Calculated properties

a mean-field microkinetic model on RPBE//rev-vdW-DF2 (worse than guessing on published processes) gives thermal atomic layer deposition of ruthenium on Ru(10-11) from ruthenium acetylacetonate (Ru(acac)3) and O3 (doses: 10 Pa for 2 s then 100 Pa for 10 s, with 5 s purges, acac: acetylacetonate) (remark: this model missed its lab check; the precursor already loosens a ligand as it lands; the model has no sink for the precursor's carbon, so any that stays limits growth; saturation is unsure, as dense layers rebuild the surface) an onset temperature of the ALD window in a scan from 50 to 400 °C of 175 °C. HSE06 predicts that the H-N pair (H(i)–N(O)) in theta-Al2O3 (charge +1, spin 1/2, on the O site with 3 Al at a mean 1.79 Å, about C1 symmetry, nucleus: Al with 3 O at 1.72 to 1.85 Å and 1 N at 1.82 Å, 1.82 Å from the atom with the most spin) (remark: this charge is never the stable one) has a ²⁷Al nuclear quadrupole coupling constant (NQCC) of 13.3 MHz, an electric field gradient asymmetry parameter of 0.50, an atomic spin population (Voronoi partitioning) of 0.005 electrons, a s-orbital spin population in the atom's PAW sphere of -0.004 electrons, a PAW-sphere p spin population of the atom of -0.004 electrons and a d contribution to the site's PAW-sphere spin magnetisation of 0.005 electrons. HSE06//r2SCAN+rVV10 predicts that the removal of one surface atom as GeO(g) on O adsorbed at 2.4 per nm² on Cl-terminated Ge(111) (one Cl on each top Ge) (surface unit cell of 1.25 nm²) (remark: not checked against measurements; a rebuilt layer, which a real surface needn't reach; an upper bound) has an energy of removal at the most favourable site found, using surface ligands where any are needed of 2.16 eV. HSE06 on r2SCAN geometries predicts that bulk AlN (P63mc) in which tellurium occupies 2.78% of the nitrogen positions (impurity density 1.3×10²¹ cm⁻³) (periodic neutral doping, host r2SCAN lattice, single mirror plane at the site, without spin-orbit coupling) (remark: not checked against measurements; the valence band edge is ill-defined) has a computed first moment of the majority-spin Te p-derived in-gap band, measured from the VBM of 0.63 eV, a computed majority-spin Te p gap-level bottom above the VBM of 0.21 eV, a computed E_top(Te p, majority spin, in gap) − E_VBM of 1.10 eV, a fractional occupation of the in-gap Te p level in the majority spin channel of 100 % and a fraction of the majority-spin Te p in-gap state localized on Te of 44 %. r2SCAN+rVV10 gives an isolated slab with 6 metal-atom layers built from bulk P21/c ZrO2 in the (-111) orientation (each face with 2 H2O taken up, 2 Al-for-Zr substitution plus 1 O vacancy per 44 Å² cell, subsurface dopants in the second cation layer) (remark: this method missed its lab check) a dopant site energy relative to the mid-film position (negative = more stable) of -0.435 eV per Al. r2SCAN ΔSCF on HSE06 geometries gives a Ga atom (bonded to 3 O at 1.79 to 1.83 Å and 1 F at 1.91 Å; bonded to the added F; 0.4 Å into the amorphous InGaZnO4 from the interface) at an O vacancy with added F (charge +1; 0.9 Å into the amorphous Al2O3 from the interface) in a stack of amorphous InGaZnO4 capped with amorphous Al2O3 (remark: atoms' shifts narrowly missed their lab check; one small model of the interface; includes a wider rearrangement of the stack; atoms move off their sites) a Ga 2p chemical shift from the average binding energy in the bulk-like region of the amorphous InGaZnO4 in the absence of the defect of 0.37 eV. PBEsol (partly with r2SCAN force constants) + T-matrix and Boltzmann transport predicts that a Gd-on-In substitution (Gd(In)) in bixbyite In2O3 (Ia-3) (indium site of C2 point symmetry, uncharged, [defect] = 1 × 10²⁶ m⁻³) (remark: the same calculation in r2SCAN missed its lab check) has a relative lowering of the 300 K lattice thermal conductivity of 5.5 % and a 1/κ_defective − 1/κ_pristine at 300 K of 4.5 m K/kW. r2SCAN gives a Zn atom (bonded to 4 O; 3.12 Å from the defect) at an O vacancy (charge +2; the missing O was bonded to 1 In and 2 Zn; nearest metals In at 2.1 Å, Zn at 2.3 Å, Zn at 2.4 Å, Zn at 3.1 Å and Zn at 3.1 Å) in indium zinc oxide (amorphous, 1 In per 5 Zn) (remark: such values missed their lab check; a learned potential made the glass) a C_Q(⁶⁷Zn) of -9.9 MHz and a quadrupolar asymmetry parameter ηQ of 0.87. harmonic transition-state theory on RPBE//rev-vdW-DF2 predicts that the elementary step AlH(CH3)2* → AlH(CH3)* + CH3* over the Al termination of RuAl(100) in the presence of preadsorbed chlorine (5.6 atoms/nm²) (1.07 nm² surface supercell) (remark: the barrier may be too high, as the path starts above the reactants' lowest state; the search may have missed a lower arrangement of the layer; no saddle was found on the path) has a log10 kf(200 °C) in s⁻¹ of 6.0, a log10 kf(300 °C) in s⁻¹ of 7.5, a log10 kf(400 °C) in s⁻¹ of 8.5, a log10 of the backward rate constant in site⁻¹ s⁻¹ at 300 °C and unit coverages of 5.5 and a log10 of the reactive sticking probability at 300 °C, assuming no blocking by the layer of -4.4. PBE0-D3(BJ)/SMD//B3LYP-D4 predicts that In–P bond oxidation in In(OH)2(H2O)-PH2 (InP cluster model) by aqueous H2O2 (no further explicit waters, etchant at 1 mol/L, an alternative to the lowest path found, multistep oxidation) (remark: this method missed its lab check; the vibrations don't confirm a saddle; the metal has fewer neighbors than in many solids, so may react far more easily than its film; the metal may hold too few waters; ωB97M-V's barriers on metals are below measured ones) has a maximum Gibbs energy rise from the reactants or any minimum to a later transition state at 25 °C of 103.9 kJ mol⁻¹. HSE06-D3(BJ)//r2SCAN+rVV10 predicts that the reaction Mg* + 2 F* + Hdmae(g) → Mg vacancy + MgF(dmae)(g) + HF(g) (dmae = 2-dimethylaminoethoxide) at a top Mg atom (originally bonded to 5 F) on MgF2(110) (1.58 nm² cell) (remark: r2SCAN+rVV10 missed its lab check on which materials etch) has an overall ΔE per removed atom of 5.75 eV. HSE06 on r2SCAN geometries gives an interstitial W in porous organosilicate glass (SiCOH) (methyl:Si ratio 2:3) (EF at midgap) (remark: not checked against measurements; the glass is a bond-switching model; a higher charge may be more stable; no lower charge was tried) a lowest-energy charge state of 0.00 e. LAK on r2SCAN geometries predicts that a Ga atom (bonded to 4 O; 3.04 Å from the defect) at an O vacancy holding one H (charge -1; as H on metal; the missing O was bonded to 1 Ga and 2 Zn; nearest metals Zn at 1.5 Å, Ga at 1.6 Å, Zn at 1.9 Å, Ga at 3.2 Å and Zn at 3.2 Å) in amorphous Ga-Zn oxide (Ga:Zn = 1:2) (remark: such values missed their lab check; a learned potential made the glass; metals trap two of the electrons, and in HSE06 such forms are almost never as stable as charge +1) has a C_Q(⁷¹Ga) of 11.5 MHz. HSE06-D3(BJ)//r2SCAN+rVV10 gives the etch step *ZnCl + HCl(g) → *ZnCl-Cl + H (on 1 O), where Cl is shared with Zn (HCl splitting its H-Cl bond; once the site has reacted with 1 HCl) on bare wurtzite ZnO(10-10) (1.34 nm² cell) a computed thin-slab bandgap (before the etch step, surface states included) of 2.54 eV, a slab valence band maximum (VBM) including surface states, relative to vacuum, before reaction of -6.87 eV, an E_LUMO (slab, before reaction, vs. vacuum) of -4.33 eV and a computed energy gap Eg of the thin slab with its surface states after reaction, before product desorption of 2.55 eV. r2SCAN predicts that 1L Ga2SSe2 (α-In2Se3 prototype, bottom→top S-Ga-Se-Ga-Se) (the polar form is the one with its fourfold metal below, in a form with both metals fourfold, on its own relaxed lattice) (remark: not checked against measurements) has a total energy referenced to the polar state of 38.98 meV per 5-atom cell. rev-vdW-DF2 gives the surface reaction CH3OH(ads) → CH3(ads) + OH(ads) on CH2CHCH2-covered Ir(211) (1.8 CH2CHCH2 per nm²) (1.09 nm² surface supercell) (remark: not checked against measurements) a surface reaction energy ΔE, each adsorbate in its own cell of -1.09 eV.